Simulation summary

Compound	Symmetry	Case	Theory	Result
fluorite-type NiSi2 (1 1 1)	-	slab thickness = 6.3 Å	GGA-PBE	average nearest-neighbor distance ⟨d_NN⟩ 2.331 Å; slab thickness between the outermost nuclei 4.444 Å; minimum interatomic distance 2.331 Å
trigonal TiPtSe2Te2	P3m1	two-dimensional crystal, 2 layers thick	PBE+D3(BJ)	average nearest-neighbor distance ⟨d_NN⟩ 2.612 Å; out-of-plane distance between the outermost atoms 19.79 Å; average layer-to-layer distance 11.17 Å
CsCl-type CoFe (1 1 0)	-	slab thickness = 6.0 Å	GGA-PBE	average nearest-neighbor distance ⟨d_NN⟩ 2.426 Å; slab thickness between the outermost nuclei 4.039 Å; minimum interatomic distance 2.388 Å
orthorhombic ZrNiSi2 (1 0 0)	Pmn21	slab thickness = 5.8 Å	GGA-PBE	average nearest-neighbor distance ⟨d_NN⟩ 2.453 Å; slab thickness between the outermost nuclei 4.162 Å; minimum interatomic distance 2.307 Å
NbSSe	P-3m1	sheet, 4 layers	PBE+D3(BJ)	average nearest-neighbor distance ⟨d_NN⟩ 2.506 Å; out-of-plane distance between the outermost atoms 21.48 Å; average layer-to-layer distance 6.054 Å
SnO2	-	(100) film, about 12 Å thick, with Se for the outermost O	GGA-PBEsol	average nearest-neighbor distance ⟨d_NN⟩ 2.126 Å; out-of-plane distance between the outermost atoms 13.31 Å; distance from a substituted site to the nearest host atom in the film 2.538 Å
monoclinic In3Se2S	Cm	two-dimensional crystal, 2 layers thick	PBE+D3(BJ)	average nearest-neighbor distance ⟨d_NN⟩ 2.599 Å; out-of-plane distance between the outermost atoms 13.74 Å; average layer-to-layer distance 8.262 Å
trigonal LaYO3 (11-20)	P3m1	slab thickness = 3.8 Å	GGA-PBEsol	average nearest-neighbor distance ⟨d_NN⟩ 2.160 Å; slab thickness between the outermost nuclei 2.425 Å; minimum interatomic distance 2.124 Å
Al2Cu	-	(001)-oriented film, slab thickness ca. 13 Å, Miller indices {111} in the underlying cubic lattice, Ni substitution at the outermost Cu positions	GGA-PBEsol	average nearest-neighbor distance ⟨d_NN⟩ 2.528 Å; out-of-plane distance between the outermost atoms 11.11 Å; distance from a substituted site to the nearest host atom in the film 2.441 Å
hexagonal Gd2O3 (0001)	-	slab thickness = 5.8 Å	GGA-PBEsol	average nearest-neighbor distance ⟨d_NN⟩ 2.300 Å; slab thickness between the outermost nuclei 4.168 Å; minimum interatomic distance 2.230 Å
tetragonal ordered Mg0.5Cd0.5Te (1 1 0)	I-42d	slab thickness = 11.4 Å	GGA-PBEsol	average nearest-neighbor distance ⟨d_NN⟩ 2.760 Å; slab thickness between the outermost nuclei 9.585 Å; minimum interatomic distance 2.730 Å
B31 MnP (0 0 1)	-	slab thickness = 11.7 Å	GGA-PBE	average nearest-neighbor distance ⟨d_NN⟩ 2.277 Å; slab thickness between the outermost nuclei 10.97 Å; minimum interatomic distance 2.257 Å